Calculated properties

MACE-MPA-0 (machine-learned potential) run on AgLaOSe (P4/nmm, no. 129) finished: lowest optical phonon at the zone centre (negative if imaginary) = 39.91 cm⁻¹
MACE-MPA-0 (machine-learned potential) run on Co8Ru (I4/mmm, no. 139) finished: lowest optical phonon at the zone centre (negative if imaginary) = 137.7 cm⁻¹
PBEsol run on SnLa2SrO6 (R3, no. 146), under an applied pressure of 4 GPa finished: lowest optical phonon at the zone centre (negative if imaginary) = 106.5 cm⁻¹, mean electronic relative permittivity = 4.436, long-wavelength refractive index (mean over directions) = 2.106, birefringence (extraordinary less ordinary index) = -0.075
HSE06 run on Co3Si (P6_3/mmc, no. 194) finished: lowest optical phonon at the zone centre (negative if imaginary) = -27.18 cm⁻¹